Calculated properties

ReThB4(010) surface [Cmmm], film 14.3 angstroms in thickness; PET-MAD-S 1.6 (machine-learned potential); surface energy 2.45 J/m²
C49 ZrSi2(110) surface, film 7.1 angstroms in thickness; DFT-r2SCAN (remark: doubtful: it includes the strain energy of another functional's geometry); surface energy 1.92 J/m²
BiS2(001) surface [C2/m], film 22.0 angstroms in thickness; PW91; surface energy 0.14 J/m²
SiC(100) surface [C2/m], film 10.0 angstroms in thickness; non-SCC DFTB (tight binding); surface energy 0.85 J/m²; vs experimental value: SiC (hexagonal, P63mc): mean surface energy = 3 J/m²